{"compound": "KRhS2", "space_group": "P-3m1", "method": "GGA-PBEsol", "electron effective mass [mₑ]": 0.43}
{"compound": "Cd2KCsOSe2", "space_group": "No. 8", "method": "GGA-PBEsol", "electron effective mass [mₑ]": 0.20}
{"compound": "Cu2InLaO4", "space_group": "No. 164", "method": "mBEEF", "electron effective mass [mₑ]": 0.49}
{"compound": "ZrZn2O4", "space_group": "No. 227", "method": "r²SCAN", "electron effective mass [mₑ]": 0.38}